Calculated properties

When a surface Si atom (bonded to 2 Si and 4 Ti, and to Si of the adsorbate; 0.1 Å above the adsorbate-free surface's top heavy atom) beside intact adsorbed Si(OEt)4 on clean (001)-oriented C54 TiSi$_2$ surface (θ = 0.64 nm⁻²) is calculated with r2SCAN+rVV10 (remark: the thin slab distorts; the surface is metastable, as it has a lower form), the smallest bonded Si–Si distance is 2.57 Å, the max. Si-Si bond distance is 2.61 Å, the distance from Si to its nearest bonded Ti neighbour is 2.64 Å, the Si-Ti bond length (max) is 2.80 Å and the bond length from surface Si to adsorbate Si is 2.44 Å. When a surface Si atom (bonded to 3 Si, and to Si of the adsorbate; 1.7 Å below the adsorbate-free surface's top heavy atom) beside reacted Si2H6 (split into H5NSi (with NH2 from the slab, with no bond to the surface) and SiH3 (on Si)) on Si(100)-(2×1) with every dimer capped by one NH$_2$ and one H, the NH$_2$ groups aligned on one side of the row (θ = 0.85 nm⁻²) is calculated with r2SCAN+rVV10 (remark: other products may be lower), the smallest bonded Si–Si distance is 2.36 Å, the max. Si-Si bond distance is 2.41 Å and the bond length from surface Si to adsorbate Si is 2.34 Å. We ran r2SCAN+rVV10 on a surface Si atom (bonded to 2 Si and Ge, and to O of the adsorbate; 3.4 Å below the adsorbate-free surface's top heavy atom) beside reacted N2O (split into N2 (with no bond to the surface) and O (on Si)) on Si0.5Ge0.5(100)-(2×1), with one Cl on each dimer atom (coverage 0.82 per nm²) (remark: one random arrangement of the alloy; other products may be lower) and found that its smallest bonded Si–Si distance is 2.36 Å, its max. Si-Si bond distance is 2.37 Å, its Si–Ge bond length is 2.38 Å and its length of the Si-O bond to the adsorbed species is 1.65 Å.